Simulation summary

Formula & Symmetry & System & Theory & Result \\
\hline
MgO & Fm-3m & B on Mg's site next to Na on Mg's site, charge 0, Cs symmetry & RPBE at r2SCAN's lattice & mean distance from B to 3 O neighbours (for the defect's B) 1.418 Å; mean distance from Na to 3 O neighbours (for the defect's Na) 2.161 Å \\
alpha-quartz silica & - & Ga–B defect pair (GaSi–BSi), defect charge -1, C1 point symmetry & HSE06 at r2SCAN's lattice & mean distance from B to 3 O neighbours (for the defect's B) 1.436 Å \\